Computed values

Task: estimate the r²SCAN result for MnNi₆Sn (P6̄m2).
Answer: CIELAB lightness L* 83, CIELAB a* 2, colour coordinate b* 6 and metric chroma C*ab 7

Q: What does r²SCAN give for SmMnSi (P4/nmm)?
A: The CIELAB lightness L* is 75, the CIELAB a* is 1, the colour coordinate b* is 4 and the metric chroma C*ab is 4.

Q: What does r²SCAN give for Nb12MoSn3 (Pmmm)?
A: The CIELAB lightness L* is 82, the CIELAB a* is 2, the colour coordinate b* is 4 and the metric chroma C*ab is 4.

Task: estimate the r²SCAN result for Mg8IrCu2 (C2/m).
Answer: CIELAB lightness L* 86, CIELAB a* -2, colour coordinate b* 1 and metric chroma C*ab 2

Task: estimate the r²SCAN result for TaRh₅Al₄ (P4/mmm).
Answer: CIELAB lightness L* 76, CIELAB a* 3, colour coordinate b* 5 and metric chroma C*ab 6

Task: estimate the r²SCAN result for Ba₂InGa₃ (Fmmm).
Answer: CIELAB lightness L* 63, CIELAB a* 1, colour coordinate b* -16 and metric chroma C*ab 16

Q: What does r²SCAN give for V₆PdSn (Pm3̄)?
A: The CIELAB lightness L* is 82, the CIELAB a* is 0.00, the colour coordinate b* is 3 and the metric chroma C*ab is 3.

Task: estimate the r²SCAN result for YMg₁₅ (P6̄m2).
Answer: CIELAB lightness L* 93, CIELAB a* 0.00, colour coordinate b* 1 and metric chroma C*ab 1

Task: estimate the r²SCAN result for La₂Mg₄NiPt (Amm2).
Answer: CIELAB lightness L* 83, CIELAB a* -2, colour coordinate b* 3 and metric chroma C*ab 4

Task: estimate the r²SCAN result for ZrPt₂Zn₂ (I4/mmm).
Answer: CIELAB lightness L* 77, CIELAB a* -2, colour coordinate b* 6 and metric chroma C*ab 6

Task: estimate the r²SCAN result for LaTcSi (P4/nmm).
Answer: CIELAB lightness L* 72, CIELAB a* -2, colour coordinate b* 5 and metric chroma C*ab 5

Q: What does r²SCAN give for Y₂MgGa₂ (P4/mbm)?
A: The CIELAB lightness L* is 74, the CIELAB a* is -3, the colour coordinate b* is 1 and the metric chroma C*ab is 3.

Q: What does r²SCAN give for L12 PdAu₃ (Pm3̄m)?
A: The CIELAB lightness L* is 77, the CIELAB a* is 7, the colour coordinate b* is -1 and the metric chroma C*ab is 7.

Q: What does r²SCAN give for V₆RhCu (Pm3̄)?
A: The CIELAB lightness L* is 86, the CIELAB a* is -2, the colour coordinate b* is 6 and the metric chroma C*ab is 6.

Task: estimate the r²SCAN result for SrNiSi (P213).
Answer: CIELAB lightness L* 80, CIELAB a* -2, colour coordinate b* 0.00 and metric chroma C*ab 2

Q: What does r²SCAN give for YPd₄Ge₁₂ (Im3̄)?
A: The CIELAB lightness L* is 81, the CIELAB a* is -2, the colour coordinate b* is -4 and the metric chroma C*ab is 4.

Task: estimate the r²SCAN result for Nb₂Ru₅CuB₂ (P4/mbm).
Answer: CIELAB lightness L* 81, CIELAB a* -1, colour coordinate b* 1 and metric chroma C*ab 1

Task: estimate the r²SCAN result for LaPdScS₃ (P2₁/m).
Answer: CIELAB lightness L* 63, CIELAB a* -1, colour coordinate b* -3 and metric chroma C*ab 3

Task: estimate the r²SCAN result for In₅Te (Cmmm).
Answer: CIELAB lightness L* 88, CIELAB a* 1, colour coordinate b* 0.00 and metric chroma C*ab 1

Q: What does r²SCAN give for WRh₂Ir (Cmcm)?
A: The CIELAB lightness L* is 83, the CIELAB a* is 0.00, the colour coordinate b* is -2 and the metric chroma C*ab is 2.

Task: estimate the r²SCAN result for Ba2Si (P-62m).
Answer: CIELAB lightness L* 74, CIELAB a* 2, colour coordinate b* 0.00 and metric chroma C*ab 2

Q: What does r²SCAN give for Ca₃Pd₄Ge₄ (Immm)?
A: The CIELAB lightness L* is 79, the CIELAB a* is -2, the colour coordinate b* is 5 and the metric chroma C*ab is 6.

Task: estimate the r²SCAN result for Y₂RuPt₃Ga₄ (P4̄m2).
Answer: CIELAB lightness L* 79, CIELAB a* 0.00, colour coordinate b* 1 and metric chroma C*ab 1

Q: What does r²SCAN give for Pd₂In (Pnma)?
A: The CIELAB lightness L* is 81, the CIELAB a* is 2, the colour coordinate b* is 7 and the metric chroma C*ab is 7.